{"formula": "gaseous Al(C5Me5)Me2", "case": "name: dimethyl(pentamethylcyclopentadienyl)aluminium", "xc": "G0W0@ωB97X-D3(BJ)//ωB97X-D3(BJ)", "remark": "not checked against measurements", "binding energy of occupied level 2, counted from the highest, with levels of like energy grouped [eV]": 8.3, "binding energy of occupied level 3, counted from the highest, with levels of like energy grouped [eV]": 9.6, "binding energy of occupied level 4, counted from the highest, with levels of like energy grouped [eV]": 10.7, "binding energy of occupied level 5, counted from the highest, with levels of like energy grouped [eV]": 11.8, "binding energy of occupied level 6, counted from the highest, with levels of like energy grouped [eV]": 12.7, "binding energy of occupied level 7, counted from the highest, with levels of like energy grouped [eV]": 12.8}
{"formula": "gaseous GaH(PH3)", "case": "name: hydrido(phosphine)gallium", "xc": "G0W0@ωB97X-D3(BJ)//ωB97X-D3(BJ)", "remark": "not checked against measurements", "binding energy of occupied level 2, counted from the highest, with levels of like energy grouped [eV]": 10.2, "binding energy of occupied level 3, counted from the highest, with levels of like energy grouped [eV]": 13.6, "binding energy of occupied level 4, counted from the highest, with levels of like energy grouped [eV]": 14.4, "binding energy of occupied level 5, counted from the highest, with levels of like energy grouped [eV]": 21.5, "binding energy of occupied level 6, counted from the highest, with levels of like energy grouped [eV]": 25.4}
{"formula": "gaseous Sn(vinyl)4", "case": "name: tetravinyltin", "xc": "G0W0@ωB97X-D3(BJ)//ωB97X-D3(BJ)", "remark": "not checked against measurements", "binding energy of occupied level 2, counted from the highest, with levels of like energy grouped [eV]": 10.2, "binding energy of occupied level 3, counted from the highest, with levels of like energy grouped [eV]": 10.6, "binding energy of occupied level 4, counted from the highest, with levels of like energy grouped [eV]": 10.8, "binding energy of occupied level 5, counted from the highest, with levels of like energy grouped [eV]": 13.1, "binding energy of occupied level 6, counted from the highest, with levels of like energy grouped [eV]": 13.9, "binding energy of occupied level 7, counted from the highest, with levels of like energy grouped [eV]": 14.7}
{"formula": "gaseous TeMe2", "case": "name: dimethyltellurium", "xc": "G0W0@ωB97X-D3(BJ)//ωB97X-D3(BJ)", "remark": "not checked against measurements", "binding energy of occupied level 2, counted from the highest, with levels of like energy grouped [eV]": 10.4, "binding energy of occupied level 3, counted from the highest, with levels of like energy grouped [eV]": 11.5, "binding energy of occupied level 4, counted from the highest, with levels of like energy grouped [eV]": 14.4, "binding energy of occupied level 5, counted from the highest, with levels of like energy grouped [eV]": 14.9, "binding energy of occupied level 6, counted from the highest, with levels of like energy grouped [eV]": 18.0, "binding energy of occupied level 7, counted from the highest, with levels of like energy grouped [eV]": 22.5}
{"formula": "gaseous GaHMe2", "case": "name: hydridodimethylgallium", "xc": "G0W0@ωB97X-D3(BJ)//ωB97X-D3(BJ)", "remark": "not checked against measurements", "binding energy of occupied level 2, counted from the highest, with levels of like energy grouped [eV]": 10.4, "binding energy of occupied level 3, counted from the highest, with levels of like energy grouped [eV]": 13.9, "binding energy of occupied level 4, counted from the highest, with levels of like energy grouped [eV]": 14.2, "binding energy of occupied level 5, counted from the highest, with levels of like energy grouped [eV]": 14.5, "binding energy of occupied level 6, counted from the highest, with levels of like energy grouped [eV]": 22.0, "binding energy of occupied level 7, counted from the highest, with levels of like energy grouped [eV]": 25.8}
{"formula": "gaseous ZnCl(OAc)", "case": "name: (acetato)chlorozinc", "xc": "G0W0@ωB97X-D3(BJ)//ωB97X-D3(BJ)", "remark": "not checked against measurements", "binding energy of occupied level 2, counted from the highest, with levels of like energy grouped [eV]": 11.5, "binding energy of occupied level 3, counted from the highest, with levels of like energy grouped [eV]": 11.8, "binding energy of occupied level 4, counted from the highest, with levels of like energy grouped [eV]": 11.9, "binding energy of occupied level 5, counted from the highest, with levels of like energy grouped [eV]": 12.3, "binding energy of occupied level 6, counted from the highest, with levels of like energy grouped [eV]": 13.4, "binding energy of occupied level 7, counted from the highest, with levels of like energy grouped [eV]": 14.4}
{"formula": "gaseous Sn(OAc)2", "case": "name: bis(acetato)tin", "xc": "G0W0@ωB97X-D3(BJ)//ωB97X-D3(BJ)", "remark": "not checked against measurements", "binding energy of occupied level 2, counted from the highest, with levels of like energy grouped [eV]": 11.0, "binding energy of occupied level 3, counted from the highest, with levels of like energy grouped [eV]": 11.3, "binding energy of occupied level 4, counted from the highest, with levels of like energy grouped [eV]": 11.8, "binding energy of occupied level 5, counted from the highest, with levels of like energy grouped [eV]": 14.0, "binding energy of occupied level 6, counted from the highest, with levels of like energy grouped [eV]": 14.5, "binding energy of occupied level 7, counted from the highest, with levels of like energy grouped [eV]": 14.5}
{"formula": "gaseous InCl2Br", "case": "name: bromodichloroindium", "xc": "G0W0@ωB97X-D3(BJ)//ωB97X-D3(BJ)", "remark": "not checked against measurements", "binding energy of occupied level 2, counted from the highest, with levels of like energy grouped [eV]": 11.9, "binding energy of occupied level 3, counted from the highest, with levels of like energy grouped [eV]": 12.1, "binding energy of occupied level 4, counted from the highest, with levels of like energy grouped [eV]": 12.5, "binding energy of occupied level 5, counted from the highest, with levels of like energy grouped [eV]": 13.0, "binding energy of occupied level 6, counted from the highest, with levels of like energy grouped [eV]": 13.2, "binding energy of occupied level 7, counted from the highest, with levels of like energy grouped [eV]": 15.3}